Crystal  Space group  System  Functional  Result
Ru₃NbTaTi  #25  at 2 GPa  r²SCAN  DOS within ~0.4 eV of EF 0.732 states/eV per atom
ZnCd₂F₆  #164  -  WC  ΔHf -2.1 eV atom⁻¹